Computed values

| Compound | Theory | Closest atomic contact across the interface [angstrom] | Interfacial dipole [eV] |
|---|---|---|---|
| hexagonal TaS2(0001)/cubic BaSnO3(110) interface, coincidence cell 2 | r2SCAN+rVV10 | 1.60 | 1.52 |
| bcc Ta(110)/tetragonal Dy2O2Te(101) interface | r2SCAN+rVV10 | 2.15 | 3.43 |
| cubic ScAs(100)/β-BaCu4S3(010) interface | r2SCAN+rVV10 | 2.40 | 1.86 |
| rhombohedral RbLaSe2(0001)/c-BN(111)B interface, coincidence cell 2 | r2SCAN+rVV10 | 3.01 | -4.20 |